Formula & Space group & System & Theory & Remark & Result \\
\hline
amorphous In-Ga-Zn oxide (In:Ga:Zn = 2:3:1) & - & O atom (bonded to 2 In and 1 Zn; 3.78 Å from the defect) at interstitial H (charge -1; as a hydroxyl; nearest metals Zn at 2.3 Å, Ga at 2.5 Å, In at 2.7 Å, In at 3.0 Å and Ga at 3.1 Å) & r2SCAN meta-GGA & such values missed their lab check; a learned potential made the glass; it may ionize in a larger cell; metals trap two of the electrons, and in HSE06 such forms are almost never as stable as charge +1; includes a lasting rearrangement of the glass & ¹⁷O quadrupolar coupling constant C_Q 4.44 MHz; quadrupole asymmetry parameter η 0.42 \\
amorphous Si3N4 with 4.3 NH2 and 4.3 NH per nm² & - & etch step (*N)3Si(OH) + H2O(g) → (*N)2Si(OH)2 + *NH (H2O breaking the Si-N back bond), at the Si that starts bonded to O at 1.65, N at 1.74, N at 1.75 and N at 1.77 Å, whose 1.77 Å bond breaks, 1.16 nm² cell & RPBE//r2SCAN+rVV10 & not checked against measurements; one patch of a glass that a learned potential made; one site of one small amorphous model; the surface is metastable, as it has a lower form & initial-state adsorption energy E$_{ad}$ (negative for binding) -0.13 eV; net energy change from non-interacting reactants to product at the preferred site among those tested -0.08 eV \\
an O vacancy near the interface of amorphous Al2O3 on monolayer MoS2 & - & 1.5 Å into the amorphous Al2O3 from interface 1, at a site bonded to 3 Al & TASK & one site in one model; one charge is only metastable; includes a wider rearrangement of the stack; not converged with the cell's size; a charge may be bound only by the small cell; a lower structure may be missing; the same calculation in HSE06 missed its lab check & ε(+2/+1) − E$_{VBM}$ (monolayer MoS$_2$) 4.24 eV \\
quartz-type GeO$_2$ & - & N–Al defect pair (N$_{O}$–Al$_{Ge}$), charge 0, spin 1, about C1 symmetry, nucleus: Ge with 3 O at 1.73 Å and 1 N at 1.88 Å, 1.88 Å from the atom with the most spin & HSE06 hybrid DFT & - & e²qQ/h of ⁷³Ge -23.4 MHz; η 0.43; local spin population from Voronoi analysis 0.001 electrons; spin-up minus spin-down s occupation in the atom's PAW sphere -0.009 electrons; site-projected net spin of p character (PAW sphere) -0.019 electrons; d-projected spin magnetization within the atom's PAW sphere 0.012 electrons \\
hydroxylated monoclinic HfO2(-111), with 2.3 terminal OH and 2.3 bridging OH per nm² & - & N atom (bonded to 2 C and Sn; N-C 1.44 to 1.45 Å, N-Sn 2.07 Å) of intact adsorbed Sn(NMe2)4, coverage 0.76 per nm² & HSE06 ΔSCF on r2SCAN+rVV10 geometries & its lab check passed, but had no case like this; at best metastable, as a reacted form is lower & N 1s core-level binding energy (CLBE, from the surface's pre-adsorption vacuum level, aligned to one measured peak) 402.88 eV \\
added helium atom in amorphous WSi$_2$ & - & in one cell, at the most stable site, with nearby atoms Si 2.41, Si 2.53, Si 2.55, Si 2.69, Si 2.70, Si 2.71, W 2.95, W 3.05, W 3.32, W 3.44, W 3.50 Å away, without zero-point energy & PBEsol on rescaled r2SCAN geometries & not checked against measurements; a most stable site has a host atom moved to another place, and a lower one may have been missed; a learned potential made the glass & solution energy at the most stable site per atom, relative to He gas 1.24 eV \\
amorphous In-Ga-Zn oxide (In:Ga:Zn = 1:1:4) & - & O atom (bonded to 1 In and 3 Zn; 3.44 Å from the defect) at an O vacancy with one H 2.9 Å away (charge -1; as H on metal; the missing O was bonded to 4 Zn; the metals nearest to the vacant site are Zn at 1.1 Å, Zn at 1.6 Å, Zn at 2.2 Å, Zn at 3.2 Å and Zn at 3.3 Å) & HSE06 on r2SCAN geometries & such values missed their lab check; a learned potential made the glass; metals trap two of the electrons, and in HSE06 such forms are almost never as stable as charge +1; includes a lasting rearrangement of the glass & ¹⁷O quadrupolar coupling constant C_Q 2.74 MHz \\
α-Al$_2$O$_3$ & R$\bar{3}$c & Ga–C defect pair (Ga$_{Al}$–C$_{Al}$), charge state +2, total spin 1/2, approximate point group C1 & PBEsol on HSE06 geometries & - & integrated spin density summed over all Al sites -0.01 electrons; integrated spin density summed over all C sites 0.00 electrons; integrated spin density summed over all Ga sites 0.00 electrons; integrated spin density summed over all O sites 1.01 electrons \\
S on Si's site with added H near the interface of pseudomorphic Si0.75Ge0.25 on Si(001) & - & 3.4 Å into the Si from interface 1 & r2SCAN meta-GGA & one site in one model; not checked against measurements & detachment energy of hydrogen as a free atom, with the charge state staying at +1 2.51 eV; detachment energy of hydrogen as a free atom, with the charge state staying at 0 2.40 eV; hydrogen binding energy referenced to the free atom (Fermi energy at the Si$_{0.75}$Ge$_{0.25}$ valence-band maximum, positive if favourable) 2.51 eV; BE w.r.t. free H atom (positive = bound, midgap E$_F$ in Si$_{0.75}$Ge$_{0.25}$) 2.51 eV; H removal energy referenced to the free atom at E$_F$ = E$_v$ + E$_g$ of Si$_{0.75}$Ge$_{0.25}$ (positive if bound) 2.40 eV \\
gas-phase reaction HfCpCl3 + Si(OCH3)(OSiH3)3 → Hf(CH3O)Cl3 + Si(OSiH3)3(cyclo[CHCHCHCHCH]) & - & second reactant: a molecular model of a methoxy group; surface modeled: silica & r2SCAN-D4//ωB97X-D3(BJ) & not checked against measurements; another of the model's groups binds in the highest saddle, which may lie too low & enthalpy of activation at 298 K (singlet pathway, from separated reactants) 113.8 kJ mol⁻¹ \\
surface reaction Al(CH$_3$)$_2$Cl(a) → Al(CH$_3$)Cl(a) + CH$_3$(a) on Al-terminated RuAl(100) with F preadsorbed at 13.0 atoms nm⁻² & - & surface cell area 1.07 nm² & harmonic transition-state theory on r2SCAN+rVV10//rev-vdW-DF2 & the same calculation in rev-vdW-DF2 missed its lab check on clean surfaces' barriers; the barrier may be too high, as the path starts above the reactants' lowest state; the surface itself rearranges; the layer rearranges into a higher form than its reference, and a lower one may exist; any barrier to entering the layer is left out; may be too fast, as any rise to the separated fragments isn't counted & log10 of the probability of reaction per impinging gas molecule at 300 °C, provided the layer does not block it 0.0 \\
aqueous Sc-N scission with HF$_2$⁻ as the etching species (ScCl$_2$(H$_2$O)-NHSc(OH)$_2$(H$_2$O) cluster for ScN) & - & 3 additional explicit H₂O, etchant at 1 mol L⁻¹, path starting with binding of the new group at the metal center & PBE0-D3(BJ)/SMD//B3LYP-D4 & this method missed its lab check; includes the metal's uptake of water; the metal may hold too few waters; forms with a further bridge, which can be much lower, were left out & free energy of the pre-reaction complex with respect to the isolated reactants at 25 °C -85.1 kJ mol⁻¹; Gibbs free energy of the first transition state (Sc-F bond formation) relative to the separated reactants at 25 °C -45.1 kJ mol⁻¹; relative Gibbs energy of intermediate 1 (bond intact, new group other than H2O on the metal center, 25 °C, separated reactants = 0) -115.0 kJ mol⁻¹; Gibbs free energy of TS2 (Sc–F bond formation) relative to the separated reactants at 25 °C -79.3 kJ mol⁻¹; ΔG of the second intermediate vs. separated reactants (bond intact, new ligand other than H2O on the metal, 25 °C) -136.2 kJ mol⁻¹; Gibbs free energy of the product complex relative to the separated reactants at 25 °C -200.5 kJ mol⁻¹ \\